Simulation summary

crystal; space group; system; theory; remark; result
cubic RuSi; No. 221; vacancy-mediated calcium diffusion, on Si's site, paired with a vacancy of Si; DFT-r2SCAN; -; "net Bader charge of the Ca atom in the transition state 1.14 e; μ(Ca) at the transition state 0 μ_B; relaxation volume at the saddle point 7.7 Å3; d_min(Ca-Ru) at the TS 2.44 Å"
cubic Y2O3; -; vacant oxygen site paired with a substitutional calcium impurity at the yttrium site, charge +1, on the Y site with 6 O at 2.28 Å, atom: Ca with 5 O at 2.22 to 2.34 Å, part of the defect; DFT-r2SCAN; -; QTAIM atomic charge of Ca in the ground state 1.54 e
orthorhombic MoN; No. 62; vacancy-mediated calcium diffusion, on Mo's site, paired with a vacancy of Mo, axes b < c < a; DFT-r2SCAN; a structure wasn't relaxed in its final electronic state; "Q_Bader(Ca), lowest-energy state 1.37 e; magnetic moment of Ca in the lowest-energy state 0 μ_B; ground-state relaxation volume 1.2 Å3; shortest Ca-N distance in the lowest-energy state 2.23 Å; shortest Ca-Mo distance in the lowest-energy state 2.83 Å"
CaF2; Fm-3m; Na on Ca's site next to interstitial H, charge 0, atom: Ca with 8 F at 2.24 to 2.48 Å and 1 H at 2.31 Å, 2.3 Å from the defect; DFT-r2SCAN; -; "QTAIM atomic charge of Ca in the ground state 1.68 e; change in Ca Bader charge relative to the perfect crystal -0.01 e"